According to TASK, an O vacancy with added NH near the interface of amorphous HfO2 on amorphous In2O3 (2.4 Å into the amorphous In2O3 from interface 1) (remark: one site in one model; a metastable level in HSE06; the glass itself may hold the carrier; the passivant doesn't stay bonded at the defect; the defect moves or rebonds away from this site; includes a wider rearrangement of the stack; the same calculation in HSE06 missed its lab check) has a transition level above valence band of amorphous In2O3 (+5/+4) of 0.62 eV.